Calculated properties

La4Te3 (I-43d, no. 220) by r2SCAN+rVV10 -> permittivity at 633 nm (ε1) -7.6, permittivity at 633 nm (ε2) 6.1
KTlZn2Cl8 (C2/m) by r2SCAN+rVV10 shifted to the HSE06 gap -> refractive index at 589 nm (along b) 1.89, refractive index at 589 nm (perpendicular to the bc plane) 1.90, refractive index at 589 nm (along c) 1.94
LaRuGe2 (Pnma) by r2SCAN meta-GGA -> interband ε2 (3 eV) 12, interband ε2 (5 eV) 9.5
TaCo4Zn3 (I4/mmm) by r2SCAN meta-GGA -> mean Bader basin volume (Ta) 13.4 Å³, mean Bader basin volume (Co) 12.6 Å³, mean Bader basin volume (Zn) 11.6 Å³